Computed values

- Hf3Zr3CoBi2 (space group P-62m), -0.5% biaxial strain in the (0001) plane: r2SCAN N(E) within ~0.2 eV of EF 0.698 states/eV per atom, strain energy per atom 0.740 meV/atom, direction-averaged in-plane stress σip (positive for tension) -1.053 GPa
- intermetallic FePd4Ni4 (space group No. 139), +3% (110) biaxial strain: WC N(E) within ~0.2 eV of EF 1.095 states/eV per atom, spin polarisation near the Fermi level -68.82 %, highest spin moment of any atom 3.183 μ_B
- intermetallic NiAg2CuIn2 (space group No. 156), -1.5% (0001) biaxial strain: LDA N(E) within ~0.2 eV of EF 0.307 states/eV per atom
- intermetallic UCoGa (space group No. 189), (0001) plane strained biaxially by +2.4%, remaining dimensions unchanged: PBEsol N(E) within ~0.2 eV of EF 1.521 states/eV per atom, spin polarisation near the Fermi level 53.02 %, highest spin moment of any atom 1.196 μ_B, strain energy per atom 16.29 meV/atom, direction-averaged in-plane stress σip (positive for tension) 6.328 GPa
- titanium gallium carbide Ti3GaC (space group No. 221), -3% (001) biaxial strain: HSE06 N(E) within ~0.2 eV of EF 0.455 states/eV per atom, strain energy per atom 35.19 meV/atom, direction-averaged in-plane stress σip (positive for tension) -14.22 GPa
- magnesium aluminum silicide Mg2AlSi2 (space group No. 71), +1.6% uniaxial deformation along [010]: PBEsol N(E) within ~0.2 eV of EF 0.374 states/eV per atom, strain energy per atom 1.835 meV/atom, stress along the uniaxial loading direction (positive for tension) 1.860 GPa
- TaZrCoSi2 (space group C2/m): PBEsol N(E) within ~0.2 eV of EF 0.482 states/eV per atom
- intermetallic Au3Cu2 (space group No. 164), +2.4% uniaxial deformation along [11-20]: BEEF-vdW N(E) within ~0.2 eV of EF 0.320 states/eV per atom, stress along the uniaxial loading direction (positive for tension) 0.280 GPa
- YNiGeSi (space group Cmcm): PBEsol N(E) within ~0.2 eV of EF 0.365 states/eV per atom
- titanium tantalum niobium carbide Ti2Ta2Nb2C3 (space group No. 12): optB86b-vdW N(E) within ~0.2 eV of EF 0.582 states/eV per atom
- TiSTe (space group P3m1), +3.6% biaxial strain in the (0001) plane: LDA N(E) within ~0.2 eV of EF 0.511 states/eV per atom
- Sr2CuO3 (space group Immm), +3% biaxial strain in the (100) plane: LDA+U N(E) within ~0.2 eV of EF 0.127 states/eV per atom
- ordered GaTe0.5S0.5 (space group No. 123), external pressure of 1 GPa: rSCAN N(E) within ~0.2 eV of EF 0.322 states/eV per atom, average Fermi velocity 9.363 10⁵ m/s
- γ-MoC (space group P-6m2), +3.6% shear strain between [0001] and [11-20]: TM N(E) within ~0.2 eV of EF 0.211 states/eV per atom, average Fermi velocity 5.565 10⁵ m/s, strain energy per atom 11.38 meV/atom, shear stress σs 9.810 GPa
- intermetallic Fe3Ni5 (space group No. 166), external pressure of 2.5 GPa: MS-B86bl N(E) within ~0.2 eV of EF 0.791 states/eV per atom, spin polarisation near the Fermi level -60.96 %, highest spin moment of any atom 2.623 μ_B
- intermetallic Au4Ni (space group No. 139): r2SCAN N(E) within ~0.2 eV of EF 0.465 states/eV per atom